[DFT (PBE)] L12 Cu3Au, (111) surface: specific surface energy = 1.12 J/m2
[DFT (PBEsol)] orthorhombic Er2MgNi2 (Cmmm): volume per atom = 19.6 Å3/atom
[RPBE] tetragonal LaFe2Si2 (I4/mmm), (001) surface: RPBE adsorption energy of N = 0.00 eV
[r2SCAN+rVV10] rhombohedral LiAuF6 (R-3): net spin moment = 0.00 μB per atom
[DFT (r2SCAN)] orthorhombic Pb2LaF7 (Imm2): volume per atom = 15.7 Å3/atom
[DFT (r2SCAN)] orthorhombic CaPoO3 (Pnma): volume per atom = 14.7 Å3/atom
[an optimally tuned hybrid with spin-orbit coupling] orthorhombic K2HfO3 (Pnma): calculated VBM–CBM gap = 6.48 eV
[DFT (r2SCAN)] hexagonal Nd2ZrC2Se (P63/mmc): ΔHf = -0.97 eV/atom
[golden rule with model ε(q) on k·p from HSE with spin-orbit coupling, exact exchange interpolated by composition] GaInSb2 subjected to a strain of −2%: direct electron Auger coefficient Cn (log10) = -27.32 cm⁶/s, log10(direct Auger coefficient Cp) = -26.24 cm⁶/s
[r2SCAN+rVV10] trigonal CaCu2S2 (P-3m1): volume per atom = 16.9 Å3/atom
[hybrid DFT (HSE06)] NbOBr2F (Cmcm): calculated direct band gap = 1.84 eV
[hybrid DFT (HSE06)] rhombohedral CdZrF6 (R-3): calculated VBM–CBM gap = 8.14 eV